First-principles data

Calculations on the gas-phase dissociation HfCpMe3⁻ → HfCpMe2⁻ + CH3 with ωB97M-V//ωB97X-D3(BJ) (remark: not checked against measurements; the ion is at best metastable) yield a dissociation energy at 0 K of 2.87 eV.

With ωB97M-V//ωB97X-D3(BJ), we obtain for the gas-phase dissociation SnH3(OSiMe3)⁻ → SnH3 + OSiMe3⁻ (remark: not checked against measurements) a dissociation energy at 0 K of 1.27 eV.

With ωB97M-V//ωB97X-D3(BJ), we obtain for the gas-phase dissociation RuF5⁺ → RuF4⁺ + F (remark: not checked against measurements; a ground state's spin is unsure) a dissociation energy at 0 K of 1.72 eV.

Calculations on the gas-phase dissociation MoO2Cl(NEtMe)⁻ → MoO2Cl + NEtMe⁻ with ωB97M-V//ωB97X-D3(BJ) (remark: not checked against measurements) yield a dissociation energy at 0 K of 4.76 eV.

Calculations on the gas-phase dissociation Nb(NtBu)H⁺ → NbH + NtBu⁺ (rearranged) with ωB97M-V//ωB97X-D3(BJ) (remark: not checked against measurements; unsure, as CCSD(T) disagrees) yield a dissociation energy at 0 K of 4.76 eV.

With ωB97M-V//ωB97X-D3(BJ), we obtain for OAc neutral loss (SnCl3(OAc)⁻ → SnCl3⁻, gas phase) (remark: not checked against measurements) a dissociation energy at 0 K of 1.84 eV.

Calculations on the gas-phase dissociation Ti(NMe2)2(OH)⁺ → Ti(NMe2)2 + OH⁺ with ωB97M-V//ωB97X-D3(BJ) (remark: not checked against measurements) yield a dissociation energy at 0 K of 12.10 eV.

With ωB97M-V//ωB97X-D3(BJ), we obtain for the gas-phase dissociation SiF3(dmae)⁺ (rearranged) → SiF3⁺ + dmae (dmae: 2-dimethylaminoethoxo) (remark: not checked against measurements) a dissociation energy at 0 K of 6.58 eV.